Calculated properties

Crystal  Space group  System  Method  Remark  Result
La3CoGa3Ge2  P-62m  (10-10) surface, 18.6 Å film  PBEsol  -  surface energy 0.97 J/m2
FePt2Au  P4/mmm  -  r²SCAN+SOC  -  net moment 0.95 μB/atom
In2Al3Sb5  I-4m2  neutral Al vacancy (site 2 of 2), 30-atom cell  HSE06  -  calculated widest gap near the Fermi level 1.010 eV; calculated gap between filled and empty levels 0.000 eV
NaAu3HfTe4  P-43m  point defect V_{Hf}^0, 36-atom cell, from the pure elements  LDA  doubtful: it includes the strain energy of another functional's geometry  defect formation energy 4.61 eV
Mo2W2PdPt7  Pmm2  -  PBEsol  -  calculated band gap 0.00 eV
PuBr3-type neodymium(III) bromide  -  isolated sheet, 2 layers  HSE03  -  net moment 0.75 μB/atom
TiCuSn4  P4/mcc  (101) surface, 8.4 Å film  optPBE-vdW  -  calculated band gap 0.00 eV
Rb2CdSn  Cmcm  point defect Rb_{i}^0, 32-atom cell  EV93  doubtful: the moment doesn't fit the electron count, so bands are partly filled on this k-mesh  net spin moment of the cell 0.754 μB; largest spin moment on one atom 0.011 μB